[one-shot HSE06 on r2SCAN+rVV10 orbitals and geometries] free-standing (001) slab of polar orthorhombic (Pca21) Hf0.5Zr0.5O2 with 6 cation layers, P along c, Hf/Zr alternating planes, 1×2, +P face capped with 2 OH⁻ and −P face with 2 H⁺, 2×Ga_Hf and 1×V_O per 53 Å² cell, dopants in the centre layers (remark: not checked against measurements; the doped film is only metastable; includes a lasting rearrangement of the host; sensitive to the arrangement of H; the k-mesh can miss a band edge): ionization potential of the positively poled surface = 7.62 eV, VBM depth below the vacuum level of the negative polar face = 7.78 eV, χ (P⁺ surface) = 2.29 eV, Eea (negatively polarised face) = 2.45 eV, calculated band gap Eg (counting any surface states) = 5.33 eV